When monoclinic CaLaFeSnO₆ (Pc) is calculated with r2SCAN+U, the K_0 is 171 GPa.

We ran r²SCAN on tetragonal La₅Zn₂Te (I4/mcm) and found that its K_0 is 40 GPa.

We ran r2SCAN+U on rhombohedral MnPtF₆ (R3̄) and found that its K_0 is 30 GPa.

When YScAs (I4/mmm) is calculated with r²SCAN, the K_0 is 80 GPa.

We ran r2SCAN+rVV10 on trigonal BaCa₂Bi₂ (P3̄m1) and found that its K_0 is 30 GPa.

We ran r2SCAN+rVV10 on tetragonal Ca₁₀Bi₄O₃ (I4/mmm) and found that its K_0 is 49 GPa.

When CuZr4Se8 (F-43m) is calculated with r²SCAN, the K_0 is 57 GPa.

We ran r2SCAN+rVV10 on orthorhombic Ba₂FeSbSe₅ (Pnma) and found that its K_0 is 31 GPa.

When orthorhombic VNiRuPt (Pmmm) is calculated with r²SCAN, the K_0 is 225 GPa.

When orthorhombic BaCuIn₂ (Cmcm) is calculated with r²SCAN, the K_0 is 43 GPa.

When monoclinic Cs₄P₂Se₉ (C2/c) is calculated with r2SCAN+rVV10, the K_0 is 15 GPa.

We ran r²SCAN on tetragonal MgRhSn (P4/nmm) and found that its K_0 is 84 GPa.

When triclinic BaAu₂GeSe₃S (P1) is calculated with r2SCAN+rVV10, the K_0 is 34 GPa.

We ran r²SCAN on tetragonal Pd₅GeSi (P4/mmm) and found that its K_0 is 178 GPa.

We ran r²SCAN on Y6RuO12 (R-3) and found that its K_0 is 153 GPa.

When Hg3Te2S (Imm2) is calculated with r2SCAN+rVV10, the K_0 is 48 GPa.

When tetragonal Fe₄CoSiB₂ (I4/mcm) is calculated with r²SCAN, the K_0 is 208 GPa.

When monoclinic C₁₂H₈Cl₂N₄Ni (P2₁/c) is calculated with r2SCAN+rVV10, the K_0 is 13 GPa.

We ran r2SCAN+rVV10 on tetragonal Ba₆As₃O₂ (I4/mmm) and found that its K_0 is 41 GPa.

When tetragonal Sc₄TaRu₅ (P4/mmm) is calculated with r²SCAN, the K_0 is 173 GPa.

When rhombohedral CoSn(BO₃)₂ (R3̄) is calculated with r2SCAN+U, the K_0 is 169 GPa.

We ran r2SCAN+rVV10 on monoclinic GaAl₂Sb₃ (Cc) and found that its K_0 is 57 GPa.

We ran r²SCAN on orthorhombic Dy₂Al (Pnma) and found that its K_0 is 58 GPa.

When tetragonal Ti₄O₅ (I4/m) is calculated with r2SCAN+U, the K_0 is 180 GPa.

We ran r²SCAN on cubic Zn₄B₆O₁₂Se (I4̄3m) and found that its K_0 is 191 GPa.

When rhombohedral In₃SnO₆ (R3̄) is calculated with r²SCAN, the K_0 is 152 GPa.

When orthorhombic V₆Mo₅Pt (Immm) is calculated with r²SCAN, the K_0 is 243 GPa.

When monoclinic CrP₂O₆ (C2/c) is calculated with r2SCAN+U, the K_0 is 48 GPa.

When La3MnN5 (I4/mcm) is calculated with r²SCAN, the K_0 is 137 GPa.

We ran r²SCAN on orthorhombic Zn₂CrN₃ (Cmc2₁) and found that its K_0 is 172 GPa.

We ran r2SCAN+rVV10 on Cs6PbS4 (P63mc) and found that its K_0 is 17 GPa.

When cubic CaYMgAl (F4̄3m) is calculated with r²SCAN, the K_0 is 45 GPa.